Computed values

r2SCAN+U run on V5CaO7 in P2_1/c finished: electrons per atom (filled shells, V 3d) = 3.4, band centre from the valence band top (filled shells, V 3d) = -2.37 eV, electrons per atom (filled shells, O 2p) = 5.1, band centre from the valence band top (filled shells, O 2p) = -5.44 eV
r2SCAN+U run on Cr2SrO4 in P2_1/m finished: electrons per atom (filled shells, Cr 3d) = 4.1, band centre from the valence band top (filled shells, Cr 3d) = -2.28 eV, electrons per atom (filled shells, O 2p) = 5.1, band centre from the valence band top (filled shells, O 2p) = -3.32 eV
r²SCAN run on Zn4Ag2Sr in I4/mmm finished: electrons per atom (filled shells, Ag 4d) = 9.9, band centre from the Fermi level (filled shells, Ag 4d) = -4.99 eV, electrons per atom (filled shells, Zn 3d) = 10, band centre from the Fermi level (filled shells, Zn 3d) = -7.52 eV
r2SCAN+rVV10 run on C32H28F6N8O4Zn in P-1 finished: electrons per atom (filled shells, N 2p) = 3.4, band centre from the valence band top (filled shells, N 2p) = -4.47 eV, electrons per atom (filled shells, H 1s) = 0.7, band centre from the valence band top (filled shells, H 1s) = -5.73 eV, electrons per atom (filled shells, F 2p) = 5.1, band centre from the valence band top (filled shells, F 2p) = -5.90 eV
r²SCAN run on SnAu2Ba in R-3m finished: electrons per atom (filled shells, Ba 5p) = 6.0, band centre from the Fermi level (filled shells, Ba 5p) = -13.89 eV, electrons per atom (filled shells, Au 5d) = 9.8, band centre from the Fermi level (filled shells, Au 5d) = -4.57 eV, electrons per atom (filled shells, Sn 5s) = 1.7, band centre from the Fermi level (filled shells, Sn 5s) = -7.34 eV
r²SCAN run on Rh2FeScSb2 in Pmn2_1 finished: electrons per atom (filled shells, Sb 5s) = 1.6, band centre from the Fermi level (filled shells, Sb 5s) = -10.02 eV, electrons per atom (filled shells, Sb 5p) = 3.6, band centre from the Fermi level (filled shells, Sb 5p) = -3.50 eV
r²SCAN run on Al2Pd in Pnma finished: electrons per atom (filled shells, Pd 4d) = 9.3, band centre from the Fermi level (filled shells, Pd 4d) = -5.03 eV, electrons per atom (filled shells, Al 3p) = 2.2, band centre from the Fermi level (filled shells, Al 3p) = -4.85 eV
r²SCAN run on CeCoGe in P4/nmm finished: electrons per atom (filled shells, Ge 4s) = 1.3, band centre from the Fermi level (filled shells, Ge 4s) = -8.81 eV, electrons per atom (filled shells, Ge 4p) = 3.0, band centre from the Fermi level (filled shells, Ge 4p) = -2.71 eV